Calculated properties

HSE06 predicts that an As vacancy with 2 added H near the interface of Al2O3 on Ga-terminated GaAs(001) (1.7 Å below interface 1 on the GaAs side, top Al2O3/cation-terminated GaAs(001) interface) (remark: one site in one model; the defect moves or rebonds away from this site; includes a wider rearrangement of the stack; a lower state of another sort isn't counted; not checked against measurements) has a binding energy (positive if bound) relative to 2 separate atoms of interstitial H 8.1 Å into the GaAs (Fermi level at the VBM of GaAs) of 2.23 eV and a binding energy (positive if bound) relative to 2 separate atoms of interstitial H 8.1 Å into the GaAs (Fermi level at mid-gap of GaAs) of 3.97 eV.
r2SCAN gives Ni3 Si1 (space group No. 221) (L12, pulled along [111], free to relax laterally and in shear) a Young's modulus E in the linear elastic regime of 376 GPa.
HISS predicts that an O vacancy near the interface of a-SiO2 on ML MoS2 (at a depth of 5.5 Å in amorphous SiO2 from interface 2, 2-fold coordinated by Si) (remark: one site in one model; not converged with the cell's size; the same calculation in HSE06 missed its lab check) has an effective correlation energy U for defect charge q = +1 of -1.76 eV.
r2SCAN ΔSCF on r2SCAN+rVV10 geometries predicts that a Cl atom (bonded to Ge of the surface; accepting an H bond from O) of reacted Cl2 (split into Cl (on Ge) and Cl (with no bond to the surface)) on Ge(100)-(2×1) with every dimer capped by one OH and one H, the OH groups aligned on one side of the row (surface coverage 0.78 nm⁻²) (remark: not checked against measurements; other products may be lower) has a ΔBE(Cl 2p3/2) vs. Cl bonded to Cl in Cl2(g) of -4.53 eV, an initial-state contribution to the Cl 2p3/2 core-level shift relative to Cl bonded to Cl in gas-phase Cl2 of -1.71 eV and a final-state term of the Cl 2p3/2 CLS (ref. Cl bound to Cl in gas-phase Cl2) of -2.82 eV.
HSE06 predicts that the Li–Na complex (LiMg–NaMg) in Mg1 O1 (space group No. 225) (lowest formation energy configuration for each q) (remark: not checked against measurements) has a relaxation volume for q = -1, E_F at the VBM of 6.3 Å^3 and an Ω_rel for q = -1 with E_F at the conduction-band minimum of -4.1 Å^3.
r2SCAN on r2SCAN+rVV10 geometries predicts that a surface Al atom (bonded to 3 O, and to P of the adsorbate; 0.2 Å above the adsorbate-free surface's top heavy atom) beside intact adsorbed PCl3 on bare α-Al2O3(0001) (coverage 0.73 per nm²) (remark: at best metastable, as a reacted form is lower) has a Bader effective charge of aluminum in the ground state of 2.44 e and a Bader charge of Al with the core hole (hole charge included) of 2.82 e.
a mean-field microkinetic model on rev-vdW-DF2 (worse than guessing on published processes) gives thermal ALD of Rh on Rh(211) from [RhCl(CO)2]2, then NH3 (doses: 10 Pa for 2 s then 100 Pa for 10 s, with 5 s purges) (remark: this model missed its lab check; every site acts as a step edge in the model; the model has no sink for the precursor's carbon, so any that stays limits growth; no sign that the precursor is stable; rests on which adsorbates are assumed to crowd each other) an atomic layer deposition window, upper temperature (scanned 50–400 °C) of 200 °C.
HSE06 predicts that Si on Zr's site next to Y on Zr's site in monoclinic ZrO2 (space group P21/c) (charge 0, spin 1/2, about C1 symmetry, nucleus: Zr with 7 O at 2.05 to 2.27 Å, 2.27 Å from the atom with the most spin) (remark: a lower, rearranged state exists) has a ⁹¹Zr nuclear quadrupole coupling constant (NQCC) of -27.4 MHz, a η of 0.50, a net unpaired spin inside the atomic Voronoi polyhedron of -0.006 electrons, a spin-up minus spin-down s occupation in the atom's PAW sphere of -0.001 electrons, a p-orbital spin population in the atom's PAW sphere of -0.001 electrons and a d-orbital spin population in the atom's PAW sphere of -0.004 electrons.
rev-vdW-DF2 gives SiBrI2 on Si-terminated Mo5Si3(110) a shortest Si(adsorbate)–Si(surface) bond length of 2.52 Å, a smallest bond length between I of the adsorbate and Mo of the surface of 2.81 Å, a Br–Si bond length in the adsorbate of 2.38 Å and a Si–I bond length in the adsorbate of 2.89 Å.
r2SCAN gives O vacancy with added N near the amorphous SiO2/amorphous InGaZnO4 interface (2.2 Å from interface 2 on the amorphous InGaZnO4 side) (remark: one site in one model; the glass itself may hold the carrier; the same calculation in HSE06 missed its lab check) a (0/-1) charge transition level above the VBM of amorphous InGaZnO4 of 1.43 eV.
PBEsol on r2SCAN geometries predicts that a Si-for-Ru substitution (SiRu) in Al3 Ru2 (space group No. 139) (remark: not checked against measurements; may not be converged with the cell's size) has a heat of solution of silicon (references: bulk Si and bulk Ru) of 1.80 eV.
r2SCAN+rVV10 gives initially adsorbate-free hexagonal La2O3(0001) bearing 5.8 adsorbed HF per nm² (1.20 nm² surface cell) (remark: a rebuilt layer, which a real surface needn't reach) a number of cleaved back bonds in the supercell of 40.
r2SCAN predicts that Sb on Y's site in cubic Y2O3 (space group Ia-3) (on the Y site with 6 O neighbours at a mean 2.28 Å, net spin 1 μB at charge -3 and 0 μB at charge -4) (remark: it has rearranged away from the named sites; one charge is never the lowest (negative U); the same atoms are lower as another defect) has a mass-weighted displacement ΔQ between charge states -3 and -4 of 3.15 amu^½ Å and a largest atomic displacement between the -3 and -4 charge states of 0.23 Å.
LAK on r2SCAN geometries gives an O atom (bonded to 1 In and 2 Ga; to 2 In and 2 Ga without the defect; 2.61 Å from the defect) at interstitial H (charge -1; as a hydroxyl; nearest metals In at 2.6 Å, In at 2.6 Å, In at 2.6 Å, Ga at 2.8 Å and In at 2.9 Å) in amorphous In-Ga-O with In:Ga = 2:1 (remark: such values missed their lab check; a learned potential made the glass; it may ionize in a larger cell; metals trap two of the electrons, and in HSE06 such forms are almost never as stable as charge +1) a ¹⁷O quadrupole coupling C_Q (eQV_zz/h) of 4.80 MHz.
PBEsol on r2SCAN+rVV10 geometries gives a shorted capacitor of polar (Pca21) ZrO2 (001) between Mo(110) electrodes (8 cation planes thick, bcc Mo strained to fit the film, abrupt single-domain model, polarization counted from cubic fluorite) (remark: the same calculation in HSE06 missed its lab check) an electron SBH at the interface on the head side of the polarization vector of 1.17 eV.
rev-vdW-DF2 predicts that the reaction HCOOH* → CHOH* + O* on Ru(0001) precovered with 1.9 (Cp) per nm² (1.59 nm² cell) (remark: this method missed its lab check on clean surfaces' barriers; an adsorbed state may be short-lived) has an E_a of the reverse step, with the products adsorbed apart as the reference of 1.29 eV.
dielectric-dependent r2SCAN hybrid on r2SCAN geometries gives Ir on Si's site at the 30° Shockley partial in Si (space group Fd-3m) (Burgers vector 1/6⟨112⟩, line along ⟨110⟩, glide plane (111), core structure: glide set, with its core atoms paired along the line, one defect per 15.4 Å of line) (remark: the same calculation in r2SCAN missed its lab check) an E_b to the dislocation (E_b > 0 attractive), E_F at midgap, q_core = -1, q_bulk = +1 of 0.60 eV.
r2SCAN gives In diffusing by the vacancy mechanism in Al3 Nb1 (space group No. 139) (substitutional on the Al site, paired with V_Al) (remark: not checked against measurements) a vacancy–solute binding energy, positive for attraction of 0.17 eV.
PBE0-D3(BJ)/SMD//B3LYP-D4 with no outer waters gives the formation of [Pt(C10H12N2O8)]²⁻ and 4 H2O from aqueous [Pt(H2O)4]²⁺ and C10H12N2O8⁴⁻ (ligand, in any protonation state: ethylenediaminetetraacetate) (remark: the same calculation in ωB97M-V/SMD missed its lab check; the method's mean absolute error on like measurements is 10.0 log units) a log K for binding at 25 °C of 61.0.
r2SCAN molecular dynamics predicts that the recoil ejection of IrO from the surface of Ir(111), with a quarter layer of O in fcc hollows (2×2) (single trajectory, E_recoil = 9.908 eV, whole-group kick of IrO (shared ligands counted) outward along the surface normal, 9 Ir-Ir + 2 O-Ir anchoring bonds, Ir depth 1.22 Å below the highest atom, 1.02 nm² cell at 0 K) has a restoring force on the IrO group at t = 17.04 fs of 3.68 eV/Å, a restoring force on the IrO group at t = 38.04 fs of 3.56 eV/Å, a restoring force on the IrO group at t = 59.04 fs of 4.10 eV/Å, a restoring force on the IrO group at t = 83.04 fs of 1.19 eV/Å, a restoring force on the IrO group at t = 115.93 fs of 1.96 eV/Å and a restoring force on the IrO group at t = 154.93 fs of 1.28 eV/Å.
ωB97X-D3(BJ) gives the transition state of the gas-phase abstraction Sc(Me-amd)3 + CH3 → Sc(CH3NC(CH3)NCH2)(Me-amd)2 + CH4 (doublet path; Me-amd: N,N'-dimethylacetamidinate) a magnitude of the imaginary vibrational frequency of 1456 1/cm, a Hirshfeld group charge Q of the atoms originating from the first reactant of 0.05 e and an α minus β electron population on the first reactant's atoms of 0.44.
ωB97M-V/C-PCM//B3LYP-D4 predicts that the aqueous cleavage of the Al-O bond of Al(OH)2(H2O)-OSi(OH)3 (a cluster model of a silicate of Al) by oxalic acid (3 further explicit waters, etchant at 1 mol/L, a path on which the metal first binds the new group) (remark: this method missed its lab check; includes the metal's uptake of water; the metal may hold too few waters; forms with a further bridge, which can be much lower, were left out) has a G_rel of the product complex (25 °C, reference: infinitely separated reactants) of -62.5 kJ mol⁻¹.
PBEsol + non-self-consistent spin-orbit coupling on rescaled r2SCAN geometries predicts that a freestanding (10-10) thin film (t = 1.94 nm) of Al3 Ir1 (space group No. 194) (16 atomic planes, both outermost planes Al, [1-210] transport at 300 K) (remark: not checked against measurements; partly reconstructed from the ideal cut) has a ballistic Landauer conductance per width of 9.15 G₀/nm, a specific ballistic conductance G_b/A of 0.365 ×10¹⁵ S/m², a Sharvin conductance per unit area relative to the bulk value of 1.37 and a CRTA conductivity divided by the bulk value at identical τ of 1.35.
RPBE gives Si diffusion along the coincidence-site-lattice interface between W(110) and N-terminated TiN(111) (periodic interface cell with 14:13 surface cells, 0.8° between the lattices, TiN strain 0.8% × -2.2%) (remark: the same calculation in r2SCAN missed its lab check; an idealized interface) an activation energy for diffusion along [-111] (including any defect formation energy) of 2.94 eV, an activation energy for diffusion along [1-12] (including any defect formation energy) of 2.94 eV, an activation energy difference relative to bulk diffusion, along the easiest direction of -1.75 eV and an effective boundary activation energy with segregation, Q_gb + E_seg, minus the bulk activation energy (lowest-Q direction) of -2.15 eV.
PBE0-D3(BJ)//ωB97X-D3(BJ) predicts that the gas-phase dissociative ionization e⁻ + Mo(vtms)(CO)4 → Mo(vtms)(CO)3 + CO⁺ + 2 e⁻ (vtms: vinyltrimethylsilane) (remark: not checked against measurements; a structure keeps a stray imaginary mode) has a thermodynamic threshold energy at 0 K of 15.34 eV.
PBEsol + non-self-consistent spin-orbit coupling on rescaled r2SCAN geometries gives a free-standing 2.98 nm thick (100) film of ZrN (space group Fm-3m) (13 atomic layers, 300 K, current along [001]) (remark: not checked against measurements) a ballistic conductance per width G/W at -0.2 eV relative to the Fermi level of 35.1 G₀/nm, a ballistic conductance per width G/W at -0.1 eV relative to the Fermi level of 36.0 G₀/nm, a ballistic conductance per width G/W at +0.1 eV relative to the Fermi level of 37.0 G₀/nm and a ballistic conductance per width G/W at +0.2 eV relative to the Fermi level of 38.0 G₀/nm.
rev-vdW-DF2 gives the NiCl2 adsorbate on the NiAl(110) slab with mixed Al–Ni termination and a pre-existing adlayer of 3.2 CH3CH(CH2)CH3 units per nm² (surface cell area 0.94 nm²) (remark: it may split as it lands) a Bader net charge Q_ads of -1.32 e, a work function shift upon adsorption of 0.46 eV and a maximum harmonic vibrational wavenumber of the adsorbate of 364 1/cm.
ωB97M-V//ωB97X-D3(BJ) gives the gas-phase insertion MoHCp(CO)3 + SiCl2 → Mo(SiHCl2)Cp(CO)3 a κ_Eck at 100 °C for the highest-lying TS of 1, a κ_Eck at 200 °C for the highest-lying TS of 1, a κ_Eck at 300 °C for the highest-lying TS of 1 and a κ_Eck at 400 °C for the highest-lying TS of 1.
r2SCAN gives a vacancy of Zn next to interstitial H in zinc-blende ZnS (space group F-43m) (charge -1, C3v symmetry, local vibrational mode: the highest of 3, mainly a stretch of S-H) a harm. freq. of 2500 1/cm, a harmonic mode frequency ω (64-site supercell, Brillouin zone sampled at one point) of 2507 1/cm, a harmonic frequency with the defect's H replaced by D of 1796 1/cm and a harmonic LVM frequency with S-34 replacing one S-32 atom located 1.36 Å from the defect's H atom of 2498 1/cm.
PBEsol on rescaled RPBE geometries predicts that I migration by the interstitial mechanism in Ni (space group Fm-3m) (ferromagnetic, at rest I takes a site of Ni and pushes that atom out) (remark: not checked against measurements; the lowest interstitial has a host atom off its site, which may take a high barrier to reach; in the undisturbed crystal it would dissolve less, bind to vacancies more strongly and perhaps move faster; the small cell strains the interstitial, raising its energy; the small cell strains the saddle, raising its energy) has a migration barrier for 3D diffusion without ZPE correction of 0.92 eV and a 3D diffusion barrier with RPBE zero-point correction of 0.92 eV.
RPBE//rev-vdW-DF2 gives AlH2(N(CH3)3)* → AlH(N(CH3)3)* + H* on Pt(111) (remark: this method puts whole depositions too far uphill; a pose with a barely broken bond is lower) a reaction energy E_rxn, non-interacting separate adsorbates of -3.22 eV.
r2SCAN gives the vacancy–H complex (Vac_Se–H_i) in zinc-blende ZnSe (lowest formation energy configuration for each q) (remark: not checked against measurements) a minimum eigenvalue of the elastic dipole tensor P(q = +1), electron chemical potential at the VBM (positive for a defect that expands the host) of -4.2 eV, a median eigenvalue of P_ij for q = +1 and E_F = E_v (positive = lattice expansion) of 2.3 eV and a highest principal component of the elastic dipole tensor, P_max (charge state +1, Fermi level at the valence band maximum, positive for expansion of the host) of 3.0 eV.